Computed values

SnTiO4 [I-4m2]
functional: r2SCAN meta-GGA
optical permittivity ε_opt: 4.83
lattice contribution to the static dielectric constant: 48.1
RI: 2.20
n_max − n_min: 0.060
reflectivity below the band gap: 0.140
electronic contribution to the polarizability: 10.1 Å³ per formula unit

Rb2TeSe2 [Cmc21]
functional: r2SCAN+rVV10
F_vib including zero-point energy at 50 K: 15 meV per atom
F_vib including zero-point energy at 100 K: 6 meV per atom
F_vib including zero-point energy at 200 K: -27 meV per atom
F_vib including zero-point energy at 298 K: -72 meV per atom
F_vib including zero-point energy at 600 K: -255 meV per atom
F_vib including zero-point energy at 1000 K: -557 meV per atom

Co-1212 (CoCu2YSr2O7)
functional: HSE06 hybrid DFT
optical permittivity ε_opt: 4.50
RI: 2.12
n_max − n_min: 0.042
reflectivity below the band gap: 0.129
electronic contribution to the polarizability: 21.5 Å³ per formula unit

MnP-type PdGe [Pnma]
functional: r2SCAN meta-GGA
remark: without LO-TO splitting
highest Γ-point phonon frequency: 236 1/cm

CaSr2S3 [P-3m1], hole-type charge carriers
functional: r2SCAN + SOC
maximum S²σ/τ at 300 K for abs(S) ≥ 100 μV/K: 9.4 ×10¹⁰ W/(m K² s)

Ga2SrTe4 [Cccm], electrons in the conduction band
functional: r2SCAN + SOC
remark: The undoped crystal's own electrons and holes change the coefficient by 10 μV/K or more up to 10¹⁸ per cm³ at 600 K and up to 10¹⁹ at 900 K, and the second set's often at heavier doping and lower temperature too. Those values hang on the gap, and on giving electrons and holes the same relaxation time. r2SCAN usually makes a gap too narrow. HSE06 gives these bands a gap of 0.85 eV
thermoelectric power at 600 K and a carrier density of 1e+18 cm⁻³: -386 uV/K
thermoelectric power at 600 K and a carrier density of 1e+19 cm⁻³: -211 uV/K
thermoelectric power at 600 K and a carrier density of 1e+20 cm⁻³: -69 uV/K

CuY3SiSe7 [P63]
functional: r2SCAN meta-GGA
F_vib including zero-point energy at 50 K: 29 meV per atom
F_vib including zero-point energy at 100 K: 25 meV per atom
F_vib including zero-point energy at 200 K: 3 meV per atom
F_vib including zero-point energy at 298 K: -29 meV per atom
F_vib including zero-point energy at 600 K: -170 meV per atom
F_vib including zero-point energy at 1000 K: -418 meV per atom

YCo2B2 [I4/mmm]
functional: r2SCAN meta-GGA
superconducting critical temperature T_c at μ* = 0.10: 0.00 K
superconducting critical temperature T_c at μ* = 0.16: 0.00 K

CrSnO4 [C2/m]
functional: r2SCAN+U
remark: may be too low, without LO-TO splitting
ω_max: 793 1/cm

paulmooreite (Pb2As2O5)
functional: r2SCAN meta-GGA
c_v at 298 K: 0.286 J/(g K)

FeMgP2O7 [P-1]
functional: HSE06 hybrid DFT
optical permittivity ε_opt: 2.78
RI: 1.67
n_max − n_min: 0.033
reflectivity below the band gap: 0.062
electronic contribution to the polarizability: 10.8 Å³ per formula unit

ZrSc2MnS6 [R3], 300 K
functional: r2SCAN meta-GGA
upper cut-off frequency enclosing 50% of the integrated spectral thermal conductivity κ(ω): 51 1/cm
upper cut-off frequency enclosing 90% of the integrated spectral thermal conductivity κ(ω): 136 1/cm

SnCdCu2Te3S [Cm]
functional: r2SCAN+rVV10
F_vib including zero-point energy at 50 K: 23 meV per atom
F_vib including zero-point energy at 100 K: 17 meV per atom
F_vib including zero-point energy at 200 K: -10 meV per atom
F_vib including zero-point energy at 298 K: -47 meV per atom
F_vib including zero-point energy at 600 K: -206 meV per atom
F_vib including zero-point energy at 1000 K: -477 meV per atom

InZn2PN4 [Pmn21], 600 K
functional: r2SCAN meta-GGA
lattice thermal conductivity: 12 W/(m K)
lattice thermal conductivity κ_l in the absence of isotopic disorder: 13 W/(m K)
lattice thermal conductivity at a grain size of 100 nm: 5.5 W/(m K)
lattice thermal diffusivity: 3.9 mm²/s
volumetric specific heat at constant volume: 3.21 MJ/(m³ K)
heat-capacity-weighted anharmonic linewidth-to-frequency ratio in percent: 2.1

ULMOF-2 (C14H8Li2O4)
functional: r2SCAN+rVV10
ω_max: 3205 1/cm
average phonon wavenumber: 1017 1/cm
θ_D (from mean phonon frequency): 1951 K
width of the largest phonon bandgap: 1513 1/cm
zero-point energy correction: 189.1 meV per atom
c_v at 298 K: 1.10 J/(g K)

TiInCoS3 [P21/m]
functional: r2SCAN and PBEsol+U
highest infrared-active longitudinal optical mode frequency: 392 1/cm